First-principles data

Compound & Symmetry & Functional & Result \\
\hline
Ir1 P1 Pt1 & #14 & r²SCAN & plasma frequency 2.51 eV; rms Fermi velocity 3.74 ×10⁵ m/s; resistivity times mean free path 31.7 ×10⁻¹⁶ Ω m²; lowest plasma frequency 2.42 eV; highest plasma frequency 2.68 eV; resistivity times mean free path along best axis 27.3 ×10⁻¹⁶ Ω m² \\
Mo1 Na2 O8 P1 Tb1 & #73 & r²SCAN & mean electron mass 4.60 m_e \\
Co1 Rh1 Sc2 & #225 & r²SCAN & interband ε2 (3 eV) 12; interband ε2 (5 eV) 12 \\
Cl8 Cr3 Li1 & #166 & r2SCAN+U+rVV10 & energy of formation -1.47 eV/atom \\
Ir4 Zn5 & #139 & r²SCAN & states at the Fermi level per eV per atom of its element (Ir 5d) 0.92; states at the Fermi level per eV per atom of its element (Zn 3d) 0.017 \\
Cu2 Pd1 Sr2 & #12 & r²SCAN & plasma frequency 3.33 eV; rms Fermi velocity 5.06 ×10⁵ m/s; resistivity times mean free path 24.2 ×10⁻¹⁶ Ω m²; lowest plasma frequency 2.93 eV; highest plasma frequency 3.84 eV; resistivity times mean free path along best axis 18.0 ×10⁻¹⁶ Ω m² \\
Cu4 Pd1 S4 & #121 & r²SCAN & computed band gap 0.00 eV \\
Ag1 O2 Pd1 & #98 & r2SCAN shifted to the HSE06 gap & computed onset above band gap 0.15 eV; onset of direct absorption at 10 per μm 1.55 eV; direct absorption at 589 nm 30 per μm; efficiency of an ideal solar cell 0.5 μm thick by direct absorption 28.4 % \\
Cr2 Ti1 V6 & #12 & r²SCAN & mean spins with what they induce (Cr) 0.93 μB \\
As1 H2 K1 & #59 & r²SCAN & computed least direct gap 2.14 eV \\
La2 Ni1 Rh3 & #166 & r²SCAN & states at the Fermi level 0.52 per eV per atom \\
Ca5 Sb6 Sn2 & #55 & r2SCAN+rVV10 & mean Bader basin volume (Ca) 15.3 Å³; mean Bader basin volume (Sn) 28.5 Å³; mean Bader basin volume (Sb) 43.8 Å³ \\